| compound | space group | case | functional | remark | result |
|---|---|---|---|---|---|
| inward hopping of O at the Ir (111) facet | - | 1.7 oxygen atoms nm⁻², surface to subsurface (depth ≤ 2.15 Å), most stable site in each region | r2SCAN+rVV10 + harmonic transition-state theory on rescaled rev-vdW-DF2 geometries and vibrations | - | base-10 logarithm of the rate constant in s⁻¹ at 200 °C -20.1; base-10 logarithm of the rate constant in s⁻¹ at 300 °C -14.4; base-10 logarithm of the rate constant in s⁻¹ at 400 °C -10.4 |
| hydroxylated wurtzite ZnO(0001) (5.6 bridging OH nm⁻²) | - | reaction O-ZnEt* → O-ZnH* + CH2=CH2 (β-hydride elimination; following O-H* + ZnEt2 → O-ZnEt* + C2H6; the grafted Zn is bonded to one O and one OH of the surface), 1.08 nm² surface cell | transition-state theory on r2SCAN+rVV10 | not checked against measurements; the polar slab has an unscreened field | log10 k (k in s⁻¹) at 100 °C -9.0; log10 k (k in s⁻¹) at 200 °C -4.5; log10 k (k in s⁻¹) at 300 °C -1.6; log10 k (k in s⁻¹) at 400 °C 0.5 |
| elementary step TiI$_{2}$* + * → TiI* + I* on C54-TiSi$_{2}$(111) with Si termination | - | - | optB88-vdW//rev-vdW-DF2 | the same calculation in rev-vdW-DF2 missed its lab check | forward barrier E$_{a}$,fwd, referenced to the adsorbed reactant 0.24 eV |
| 4H-SiC | #186 | Cl$_{\mathrm{C}}$-C$_{\mathrm{Si}}$ pair, 4H polytype, charge +1, on the C site with 4 Si at 1.88 to 1.90 Å and the Si site with 4 C at 1.88 to 1.89 Å, atom: Si with 3 C at 1.82 Å and 1 Cl at 2.24 Å, 2.2 Å from the defect | DFT-r2SCAN | - | Si Bader charge q (ground state) 2.71 e; Bader charge difference Δq of Si (defective minus pristine crystal) -0.02 e |
| InGaZnO4 | P2/m | N on O's site next to N on O's site, Ga and Zn ordered in rows, charge +2, C1 symmetry | RPBE at r2SCAN's lattice | the ground state's spin is unsure | N–N bond length at the defect 1.301 angstrom |
| aqueous cleavage of the Si-O bond of Si(C3H7)(OH)2-OSiH3 (a cluster model of a low-k film or a silane's monolayer) by OH⁻ | - | 3 additional explicit water molecules, 1 M etchant, associative mechanism | ωB97M-V/C-PCM//B3LYP-D4 | this method missed its lab check | maximum Gibbs energy rise from the reactants or any minimum to a later transition state at 25 °C 53.1 kJ/mol; log10 of the reaction rate per bond in 1/s from the Eyring equation at 25 °C with 1 M etchant 3.5 |
| H-atom loss on electron ionization of gaseous SnH$_{2}$(NH$_{2}$)$_{2}$ (products: SnH(NH$_{2}$)$_{2}$⁺ + H + 2 e⁻) | - | - | B2GP-PLYP-D3(BJ)//ωB97X-D3(BJ) | not checked against measurements | thermochemical onset at 0 K 9.56 eV |
| Hf(NEtMe)4 adsorbed on bare Si(100), with buckled dimers (p(2×2)) | - | coverage 0.42 per nm², intact | r2SCAN+rVV10 | - | E$_{def}$,surf 0.95 eV; adsorbate preparation energy 2.93 eV; adsorbate-surface interaction energy E$_{int}$ at the adsorbed geometry -8.02 eV; change in nonlocal dispersion energy on adsorption -0.97 eV |
| reaction Al(CH3CH(CH2)CH3)(Cp)* → Al(Cp)* + CH3CH(CH2)CH3* on Al-terminated γ-TiAl(110) | - | - | r2SCAN+rVV10//rev-vdW-DF2 | the same calculation in rev-vdW-DF2 missed its lab check; no saddle, as the path falls straight to the products; the slab's lower magnetic state isn't used | forward barrier on the proposed reaction coordinate, measured from the adsorbed reactant 0.05 eV |
| polar orthorhombic (Pca21) HfO2 with W on 12.5% of the cation sites and compensating vacancies on 6.25% of the cation sites | - | stress-free, one quasi-random Hf26W4O64 cell | r2SCAN+rVV10 | - | average dynamical charge of W, Born (transverse) 6.26 e; average dynamical charge of Hf, Born (transverse) 5.28 e; average dynamical charge of O, Born (transverse) -2.53 e |
| gaseous PhCHO | - | name: benzaldehyde | PBE0-D3(BJ)//ωB97X-D3(BJ) | - | IP_vert 9.46 eV; adiabatic ionisation potential (AIP) 9.35 eV |
| slab model of the orthorhombic Pca21 HfO$_{2}$ (001) surface (free-standing, 2 cation layers) | - | polar along c, each face carrying 2 H$_{2}$O per 26 Å² cell, with 1 H⁺ fewer on the positive face and 1 more on the negative face | r2SCAN+rVV10 | not checked against measurements | polar displacement in the middle of the film as a fraction of the bulk value, along the bulk displacement direction 112 %; magnitude of the in-plane cation–anion polar displacement at the film center 0.018 angstrom; mid-slab polar offset of cations from anions in the direction of the positive surface 0.321 angstrom |
| the gas-phase dissociation In(OMe)3⁺ → In(OMe)2 + OCH3⁺ (rearranged) | - | - | ωB97M-V//ωB97X-D3(BJ) | not checked against measurements | 0 K dissociation energy 1.04 eV |
| a-InGaO (In:Ga = 2:1) | - | H atom (of a hydroxyl; nearest O at 1.005 and 1.66 Å; its O has Ga at 1.98 Å (which has 5 O), Ga at 2.10 Å (5 O), In at 2.14 Å (6 O)) at interstitial H (charge +1; as a hydroxyl; nearest metals Ga at 2.5 Å, Ga at 2.6 Å, In at 2.7 Å, In at 2.8 Å and In at 2.9 Å) | HSE06 on r2SCAN geometries | such values missed their lab check, which had only other elements; a learned potential made the glass | ²H QCC (C_Q) 0.180 MHz; EFG asymmetry parameter η 0.03 |
| substitutional O on the Se sublattice next to an adjacent V_Se in the same Se sublayer of unsupported monolayer 2H-MoSe$_{2}$ | - | - | DFT-HSE06 | - | most stable charge state for E$_{F}$ at midgap 0.00 e; largest stable q (signed) 0.00 e; stable charge state, min. -1 e |
| Σ29 (520)[001] symmetric tilt grain boundary in diamond-cubic C | - | - | DFT-HSE06 | from thin grains and few k-points, so it can be tenths of an eV off | calculated electronic band gap 5.05 eV; E$_{HO}$ − E$_{VBM}$(bulk) -0.31 eV; lowest unoccupied state energy referenced to the bulk conduction-band minimum -0.62 eV |